Computed values

We ran AM05 on BaCaZnP2 [Cmc21] and found that its calculated band-gap energy is 0.58 eV. When VAsSiO [Pmma] is calculated with PBEsol+SOC, the average DOS within approximately ±0.2 eV of the Fermi level is 0.500 states/eV per atom, the maximum local spin moment is 1.277 μ_B and the maximum on-site orbital magnetic moment (absolute value) is 0.024 μ_B. When TaRuCoGa [F-43m] (+2% biaxial strain in the (111) plane) is calculated with HISS, the average DOS within approximately ±0.2 eV of the Fermi level is 0.235 states/eV per atom, the spin polarization near the Fermi level is 99.76 % and the maximum local spin moment is 1.609 μ_B. We ran r²SCAN on L12 Cu3Al and found that its average DOS within approximately ±0.2 eV of the Fermi level is 0.283 states/eV per atom, its average vF is 11.08 10⁵ m/s, its Voigt–Reuss–Hill shear modulus is 48.66 GPa, its polycrystalline Young's modulus (Hill) is 131.5 GPa, its C11 is 168.1 GPa and its C12 is 137.1 GPa. In experiments on Cu3Al (bcc, Im-3m), the Young's modulus is 81.4 GPa (polycrystal, 873 K).